crystal  case  method  result
an isolated pair of neutral F and Fe atoms  lowest electronic state found, spin-unrestricted  scalar-relativistic r2SCAN  expectation value of S² (0.4 Å apart) 3.76; expectation value of S² (0.45 Å apart) 3.75; expectation value of S² (0.5 Å apart) 3.75; expectation value of S² (0.6 Å apart) 3.75; expectation value of S² (0.7 Å apart) 3.75; expectation value of S² (0.8 Å apart) 3.75
isolated neutral Ti–Tl atom pair  lowest state identified, spin-unrestricted SCF  scalar-relativistic r2SCAN  expectation value of S² (1.3 Å apart) 8.76; expectation value of S² (1.4 Å apart) 8.76; expectation value of S² (1.5 Å apart) 8.76; expectation value of S² (1.6 Å apart) 8.76; expectation value of S² (1.8 Å apart) 3.98; expectation value of S² (2 Å apart) 8.76
isolated neutral F–Cl atom pair  lowest state identified, spin-unrestricted SCF  scalar-relativistic r2SCAN  expectation value of S² (0.1 Å apart) 2.00; expectation value of S² (0.125 Å apart) 2.00; expectation value of S² (0.15 Å apart) 2.00; expectation value of S² (0.2 Å apart) 2.00; expectation value of S² (0.25 Å apart) 2.00; expectation value of S² (0.3 Å apart) 2.00
isolated neutral Cl–I atom pair  lowest state identified, spin-unrestricted SCF  scalar-relativistic r2SCAN  expectation value of S² (0.6 Å apart) 6.01; expectation value of S² (0.7 Å apart) 6.01; expectation value of S² (0.8 Å apart) 6.01; expectation value of S² (0.9 Å apart) 2.01; expectation value of S² (1 Å apart) 0.00; expectation value of S² (1.1 Å apart) 0.00
isolated neutral Cl–Pb atom pair  lowest state identified, spin-unrestricted SCF  scalar-relativistic r2SCAN  expectation value of S² (2.2 Å apart) 0.75
an isolated pair of neutral Ne and Ge atoms  lowest electronic state found, spin-unrestricted  scalar-relativistic r2SCAN  expectation value of S² (1 Å apart) 2.01; expectation value of S² (1.1 Å apart) 2.01; expectation value of S² (1.2 Å apart) 2.01; expectation value of S² (1.3 Å apart) 2.01; expectation value of S² (1.4 Å apart) 2.01; expectation value of S² (1.5 Å apart) 2.01
isolated neutral O–Pd atom pair  lowest state identified, spin-unrestricted SCF  scalar-relativistic r2SCAN  expectation value of S² (0.2 Å apart) 2.02; expectation value of S² (0.25 Å apart) 2.01; expectation value of S² (0.3 Å apart) 2.01; expectation value of S² (0.35 Å apart) 2.01; expectation value of S² (0.4 Å apart) 2.01; expectation value of S² (0.45 Å apart) 2.01
isolated neutral Nb–Hg atom pair  lowest state identified, spin-unrestricted SCF  scalar-relativistic r2SCAN  expectation value of S² (1.4 Å apart) 8.76; expectation value of S² (1.5 Å apart) 8.76; expectation value of S² (1.6 Å apart) 8.76; expectation value of S² (1.8 Å apart) 8.76; expectation value of S² (2 Å apart) 8.76; expectation value of S² (2.2 Å apart) 8.76
isolated neutral Co–Hg atom pair  lowest state identified, spin-unrestricted SCF  scalar-relativistic r2SCAN  expectation value of S² (2.4 Å apart) 3.78
isolated neutral N–Cl atom pair  lowest state identified, spin-unrestricted SCF  scalar-relativistic r2SCAN  expectation value of S² (1.4 Å apart) 2.01
isolated neutral Cu–Ag atom pair  lowest state identified, spin-unrestricted SCF  scalar-relativistic r2SCAN  expectation value of S² (0.7 Å apart) 0.00; expectation value of S² (0.8 Å apart) 0.00; expectation value of S² (0.9 Å apart) 0.00; expectation value of S² (1 Å apart) 2.01; expectation value of S² (1.1 Å apart) 0.00; expectation value of S² (1.2 Å apart) 0.00
isolated neutral Ru–Hg atom pair  lowest state identified, spin-unrestricted SCF  scalar-relativistic r2SCAN  expectation value of S² (0.4 Å apart) 6.01; expectation value of S² (0.45 Å apart) 6.02; expectation value of S² (0.5 Å apart) 0.00; expectation value of S² (0.6 Å apart) 0.00; expectation value of S² (0.7 Å apart) 0.00; expectation value of S² (0.8 Å apart) 0.00
an isolated pair of neutral F and I atoms  lowest electronic state found, spin-unrestricted  scalar-relativistic r2SCAN  expectation value of S² (1.1 Å apart) 0.00; expectation value of S² (1.2 Å apart) 0.00; expectation value of S² (1.3 Å apart) 0.00; expectation value of S² (1.4 Å apart) 0.00; expectation value of S² (1.5 Å apart) 0.00; expectation value of S² (1.6 Å apart) 0.00
isolated neutral Sn–Pt atom pair  lowest state identified, spin-unrestricted SCF  scalar-relativistic r2SCAN  expectation value of S² (0.9 Å apart) 2.01; expectation value of S² (1 Å apart) 2.01; expectation value of S² (1.1 Å apart) 2.01; expectation value of S² (1.2 Å apart) 2.01; expectation value of S² (1.3 Å apart) 2.03; expectation value of S² (1.4 Å apart) 2.01
isolated neutral C–Si atom pair  lowest state identified, spin-unrestricted SCF  scalar-relativistic r2SCAN  expectation value of S² (0.7 Å apart) 0.00; expectation value of S² (0.8 Å apart) 0.00; expectation value of S² (0.9 Å apart) 0.00; expectation value of S² (1 Å apart) 0.00; expectation value of S² (1.1 Å apart) 0.00; expectation value of S² (1.2 Å apart) 0.26
isolated neutral P–K atom pair  lowest state identified, spin-unrestricted SCF  scalar-relativistic r2SCAN  expectation value of S² (0.45 Å apart) 0.00; expectation value of S² (0.5 Å apart) 0.00; expectation value of S² (0.6 Å apart) 0.00; expectation value of S² (0.7 Å apart) 2.01; expectation value of S² (0.8 Å apart) 6.02; expectation value of S² (0.9 Å apart) 0.00